Simulation summary

| crystal | system | method | remark | initial-state O 1s binding-energy shift (relative to its element's mean in the defect-free film) [eV] | initial-state O 1s binding-energy shift (relative to the same atom without the defect) [eV] |
|---|---|---|---|---|---|
| amorphous InGaZnO4 generated with a cooling rate of 270 K/ps | O atom (bonded to 1 In, 1 Ga and 1 Zn; 2.70 Å from the defect) at interstitial H (charge -1; as H on metal; nearest metals Zn at 1.7 Å, In at 1.8 Å, Zn at 2.9 Å, Ga at 3.2 Å and In at 3.4 Å) | DFT (r2SCAN) | not checked against measurements; a learned potential made the glass; usually not the lowest form at this charge; includes a lasting rearrangement of the glass; without the cell's charged background, about 0.2 eV higher per unit of positive charge; with the core hole its sign may differ | 0.46 | 0.41 |